Calculated properties

Formula; Symmetry; System; Functional; Remark; Result
FeCoPd; P3m1; -; TPSS; -; calculated band gap 0.00 eV
Sr2GeSi2O8; P4bm; -; DFT-PBE; doubtful; hole conductivity effective mass (directional harmonic mean) 6.687 m0
InGa3Al2N6; Cm; +1% uniaxial strain along [100]; DFT-PBEsol; -; "hole conductivity effective mass (directional harmonic mean) 0.530 m0; energy relative to the unstrained structure 0.886 meV/atom; applied uniaxial stress (σ > 0 for tension) 2.535 GPa"
Sn3BrI5; P3m1; -; rVV10; -; incompressibility 17 GPa
Gd2Ti2O5Se2; I4/mmm; -; PBE+U; -; largest local spin magnetic moment μ_spin 6.860 μ_B
MnCoPd3Ni3; P-4m2; -0.5% biaxial strain in the (001) plane; DFT-PBEsol; -; volume 12.3 Å3/atom
ScYAlN3; Imm2; -; SevenNet-l3i5 (machine-learned potential); -; heat of formation -1.45 eV atom⁻¹
IrPd2NiGe2; P-4m2; -0.8% uniaxial strain along [001]; DFT-PBE; -; mean ε_trans 0.324 %
RuPt2NiSi2; R-3m; -; LAK; doubtful: it includes the strain energy of another functional's geometry; heat of formation -0.03 eV atom⁻¹
ullmannite NiSbS; -; +2.4% biaxial strain in the (001) plane; DFT (r2SCAN); -; density of states within about 0.4 eV of the Fermi energy 0.429 states/eV per atom
Sn5C3Ge2; R3m; -; rSCAN; doubtful: it includes the strain energy of another functional's geometry; heat of formation 0.67 eV atom⁻¹
HfZrTiSiO8; P2; -2% biaxial strain in the (100) plane; DFT (r2SCAN); doubtful; electron effective mass m* 1.11 m0
VW2S3Se3; -; sheet; DFT-PBEsol; -; "density of states within about 0.2 eV of the Fermi energy 0.405 states/eV per atom; spin polarization near EF 4.23 %; largest local spin magnetic moment μ_spin 0.321 μ_B"
HfTiN2; P4/mmm; -0.8% uniaxial strain along [110]; PET-OMat-S (machine-learned potential); -; volume 10.7 Å3/atom
TeSe3; P4/mmm; -; PET-OMAD-S (machine-learned potential); -; volume 24.0 Å3/atom
MgSnO2; P21/m; -; LAK; -; hole conductivity effective mass (directional harmonic mean) 1.500 m0